When a cobalt substitutional on copper (Co_Cu) in Pd2CuIn in P4/mmm (1/8 substitution) is calculated with HSE06, the total spin magnetic moment of the cell is 2.264 Bohr magnetons and the largest local magnetic moment (spin contribution) is 2.556 Bohr magnetons.
When SrCa8Sb6 in R-3 is calculated with HSE06, the theoretical width of the largest electronic gap close to E_F is 1.098 eV and the theoretical gap between the highest occupied and lowest unoccupied levels is 1.098 eV.
We ran r2SCAN+SOC on the (11-20) surface plane of BaSrPtZn in R3m (d_slab = 8.9 Å) and found that its work function is 2.64 eV.
When Pd11SiIn4 in C2 (dopants far apart) is calculated with optB88-vdW, the density of states within about 0.4 eV of the Fermi energy is 0.402 states/eV per atom.
We ran PBEsol on Mg2ZnSnSe4 in I-42m and found that its electron effective mass is 0.54 m₀.
We ran GAM on HfTiSnSe6 in Cm (remark: doubtful: it includes the strain energy of another functional's geometry) and found that its formation enthalpy is -0.51 eV atom⁻¹.
We ran PBEsol on MgCdHg2Te4 in R3m and found that its lowest zone-center optical phonon frequency (negative if imaginary) is 19.06 cm⁻¹.
We ran SOGGA11 on a platinum substitutional on gold (Pt_Au) in AuGa in Pnma (1/16 substitution) and found that its density of states within about 0.4 eV of the Fermi energy is 0.249 states/eV per atom.